[r2SCAN+U] Sr16V12O39 [P1]: V/N = 12 Å^3/atom
[r2SCAN] CaMnFeGe2 [I-4m2]: heat of formation = -0.4 eV per atom
[HSE06] half-Heusler HfNiSn [F-43m]: theoretical E_gap = 0.5 eV; vs observed: band gap = 0.22 eV (half-Heusler, approximate, undoped)
[r2SCAN] Ca2P2Se6 [P2_1/c], (100)-oriented surface: surface energy = 0.2 J m-2
[r2SCAN] MgPd4H4 [I4/m], (100)-oriented surface: vacuum work function = 4.2 eV
[HSE06+D3] AlAsO3 [R-3] (remark: relaxed again to a c axis 16% shorter than its try's): B (HSE06) = 63 GPa, shear modulus (HSE06) = 39 GPa, HSE06 Young's modulus = 96 GPa
[r2SCAN] Cu4MnS4 [P-43m]: total magnetic moment per atom = 0.3 μ_B/atom
[G₀W₀@r2SCAN, before the exciton] ordered CaW0.5Mo0.5O4 [I-4]: theoretical E_g (G0W0, no excitonic correction) = 6.02 eV
[r2SCAN+rVV10] Au2SnSeS2 [Cmc2_1], (100)-oriented surface: IP = 6.2 eV
[LDA+U, by the generalised Bloch theorem] TmMnO3 [Pnma]: spin-spiral energy gain over the lowest collinear state from the generalized Bloch theorem = 0.0 meV per magnetic atom
[r2SCAN+DMFT on the frontier bands at 600 K] CrF5 [Pbcm], bands: r2scan, kelvin: 600: instantaneous m_loc along one axis (DMFT, frontier bands) = 1 μB
[r2SCAN] Fe3Pd4Cu [P4/mmm], (102)-oriented surface: surface energy = 1.9 J m-2